Within r2SCAN+rVV10, MgPtTe$_4$ in P2/m is found to have a mass per unit volume of 7.62 g/cc, a cohesive energy (E$_{coh}$) of 3.43 eV/atom and a density of states at the Fermi level of 0.323 per eV per atom.
Within DFT (r2SCAN), HfAl2 in P63/mmc (no spin) is found to have a mass per unit volume of 7.55 g/cc, a cohesive energy (E$_{coh}$) of 5.06 eV/atom and a density of states at the Fermi level of 0.235 per eV per atom.
Rb$_2$CdSn$_2$S$_4$ in Iba2 was studied in DFT (r2SCAN), where its mass per unit volume equals 3.81 g/cc, its energy relative to competing phases equals 56 meV/atom and its cohesive energy (E$_{coh}$) equals 3.19 eV/atom.
Within r2SCAN+rVV10, Cs$_3$Sc$_7$S$_{12}$ in P31m is found to have a mass per unit volume of 3.54 g/cc, an energy relative to competing phases of 62 meV/atom and a cohesive energy (E$_{coh}$) of 5.21 eV/atom.